At the r2SCAN meta-GGA level, BaCa5Zn6 (#65) shows an interband ε2 (0.5 eV) of 94, an interband ε2 (0.75 eV) of 37, an interband ε2 (1 eV) of 18, an interband ε2 (1.25 eV) of 10, an interband ε2 (1.5 eV) of 7.7 and an interband ε2 (2 eV) of 11.

At the r2SCAN meta-GGA level, TiPd2Au2 (#12) shows a reflectance (450 nm) of 63 %, a reflectance (550 nm) of 57 %, a reflectance (633 nm) of 56 % and a reflectance (650 nm) of 57 %.

According to r2SCAN meta-GGA, BaCaAg4In2 (#166) has a quadrupole coupling size (Ca) of 1.10 MHz, a highest NQR line (Ca) of 0.235 MHz, a field gradient Vzz (In) of 12.0 ×10²¹ V/m², a field gradient's asymmetry (In) of 0.00, a quadrupole coupling size (In) of 224 MHz and a highest NQR line (In) of 37.3 MHz.

At the r2SCAN meta-GGA level, scheelite GdVO4 shows an elastic constant (C16) of 25.5 GPa.

At the r2SCAN+rVV10 shifted to the HSE06 gap level, Cs8Sb2Te (#71) shows a refractive index at long wavelengths of 2.43, an electronic permittivity of 5.93, a refractive index at 589 nm of 3.13, a birefringence at long wavelengths of 0.050, a birefringence at 589 nm of 0.682 and an onset of direct absorption at 1 per μm of 1.57 eV.

As measured, Ta2O5 (phase not stated) has a refractive index of 2.27 (at 488 nm) and an electronic permittivity of 4.84 (from refractive index squared). According to r2SCAN shifted to the HSE06 gap, Ta2O5 (C2/m) has a refractive index at long wavelengths of 2.08, an electronic permittivity of 4.31, a refractive index at 589 nm of 2.13, a birefringence at long wavelengths of 0.252, a birefringence at 589 nm of 0.292 and a Abbe number of 25.

According to r2SCAN meta-GGA, LaHfTaN3 (#11) has a unscreened plasma energy of free electrons of 2.75 eV, a least unscreened plasma energy over polarisations of 2.06 eV, a lowest plasmon of 14.07 eV, a sunlight absorbed by an opaque piece of 59 %, a daylight through a 10 nm film of 43 % and a width of hyperbolic range of 0.00 eV.

At the HSE06 hybrid DFT level, RaPdCl6 (#166) shows a calculated least direct gap of 1.79 eV, a calculated band gap with spin-orbit coupling of 1.78 eV and a calculated least direct gap with spin-orbit coupling of 1.78 eV.

At the r2SCAN+rVV10 shifted to the HSE06 gap level, Na2PmYTe4 (#10) shows a refractive index at 589 nm (perpendicular to the ab plane) of 2.78, a refractive index at 589 nm (along a) of 3.10 and a refractive index at 589 nm (along b) of 3.10.

At the r2SCAN+rVV10 level, Al2P4S13 (#2) shows an elastic constant (C44) of 13.7 GPa, an elastic constant (C55) of 16.6 GPa, an elastic constant (C66) of 14.3 GPa, an elastic constant (C14) of -1.0 GPa, an elastic constant (C15) of 10.8 GPa and an elastic constant (C16) of -2.3 GPa.

According to r2SCAN meta-GGA, Hf3IrPd2Al3 (#189) has a states at the Fermi level per eV per atom of its element (Hf 5d) of 0.76, a states at the Fermi level per eV per atom of its element (Ir 5d) of 0.37, a states at the Fermi level per eV per atom of its element (Pd 4d) of 0.17 and a states at the Fermi level per eV per atom of its element (Al 3p) of 0.41.

According to r2SCAN meta-GGA, RaHfSi3O9 (#188) has a field gradient Vzz (Ra) of 33.7 ×10²¹ V/m², a field gradient's asymmetry (Ra) of 0.00, a field gradient Vzz (Hf) of -1.34 ×10²¹ V/m², a field gradient's asymmetry (Hf) of 0.00, a quadrupole coupling size (Hf) of 109 MHz and a highest NQR line (Hf) of 23.3 MHz.

At the r2SCAN+rVV10 level, Rb2Mn3S4 (Ibam) shows an electron mass (along a) of 2.4 m_e, an electron mass (along b) of 8.6 m_e and an electron mass (along c) of 18 m_e.

According to r2SCAN meta-GGA, Sr2NiPt4Ga3 (P-4m2) has a nearest neighbours (Pt–Ga) of 2.51 Å, a nearest neighbours (Ni–Pt) of 2.54 Å and a nearest neighbours (Sr–Pt) of 3.20 Å.

At the r2SCAN meta-GGA level, LaNi4Rh (#65) shows a plasma frequency of 3.71 eV, a rms Fermi velocity of 3.18 ×10⁵ m/s, a resistivity times mean free path of 13.0 ×10⁻¹⁶ Ω m², a lowest plasma frequency of 3.53 eV, a highest plasma frequency of 3.96 eV and a resistivity times mean free path along best axis of 11.6 ×10⁻¹⁶ Ω m².

According to r2SCAN meta-GGA, SrSi2O5 (Cmce) has a mean Bader charge (Sr) of 1.66 e, a mean Bader charge (Si) of 3.32 e and a mean Bader charge (O) of -1.66 e.

At the r2SCAN meta-GGA level, Hf3Ir2Si3 (#63) shows a states at the Fermi level of 0.51 per eV per atom.

According to r2SCAN meta-GGA, Ta4Fe5Zn (#123) has a shear modulus of 85.4 GPa, a Young's modulus of 223 GPa, a Poisson ratio of 0.31, a density of 12.7 g/cm³, a hydrostatic bulk modulus of 191 GPa and a universal anisotropy index of 0.03.

According to r2SCAN meta-GGA, Sr2AgSn6 (#38) has a states at Fermi level with spin-orbit coupling of 0.37 per eV per atom.

According to r2SCAN meta-GGA, CeCdAsO (P4/nmm) has a bulk modulus of 67 GPa.

According to r2SCAN+rVV10, CdSeO3·H2O (#62) has an electrons per atom (filled shells, O 2p) of 5.0 and a band centre from the valence band top (filled shells, O 2p) of -2.82 eV.

At the r2SCAN meta-GGA level, SrAgSn (#187) shows a shear modulus of 27.9 GPa, a Young's modulus of 69.1 GPa, a Poisson ratio of 0.24, a density of 6.28 g/cm³, a hydrostatic bulk modulus of 39.2 GPa and a universal anisotropy index of 0.92.

According to r2SCAN+U shifted to the HSE06 gap, manganosite (MnO) has an onset of direct absorption at 10 per μm of 4.70 eV, a direct absorption at 589 nm of 0.00 per μm and an efficiency of an ideal solar cell 0.5 μm thick by direct absorption of 0.5 %.

At the r2SCAN+rVV10 level, Rb2EuI4 (Pbam) shows a site moments (Eu) of 6.93 μB.

At the r2SCAN+rVV10 level, ZrP2Se6 (#84) shows a mean Bader charge (Zr) of 2.00 e, a mean Bader charge (P) of 0.42 e and a mean Bader charge (Se) of -0.47 e.

According to r2SCAN+rVV10, HfSnSe3 (Pnma) has a mean Bader charge (Hf) of 2.09 e, a mean Bader charge (Sn) of 0.93 e and a mean Bader charge (Se) of -1.01 e.

At the r2SCAN meta-GGA level, PdCrSnO6 (#102) shows a mean Bader basin volume (Pd) of 10.9 Å³, a mean Bader basin volume (Cr) of 6.9 Å³, a mean Bader basin volume (Sn) of 9.7 Å³ and a mean Bader basin volume (O) of 11.5 Å³.

At the HSE06 hybrid DFT level, MgPtNpO6 (#163) shows a calculated band gap of 3.11 eV.

At the r2SCAN meta-GGA level, CaIn6Sn5 (#71) shows a states at the Fermi level of 0.46 per eV per atom.

According to r2SCAN meta-GGA, La2IrCu3Sn4 (#115) has a states at the Fermi level of 0.47 per eV per atom.

At the r2SCAN meta-GGA level, CaScAgSn (#216) shows a bulk modulus of 61 GPa.

At the HSE06 hybrid DFT level, SrCrAtO6 (P312) shows a calculated band gap of 1.29 eV.